rhombohedral ordered Na0.5Li0.5NbO3 [No. 146] / DFT-r2SCAN / highest Γ-point phonon frequency of the simulation cell: 797.0 1/cm / excess enthalpy over a mechanical mixture of R-3 LiNbO3 and R-3 NaNbO3: 8.407 meV/atom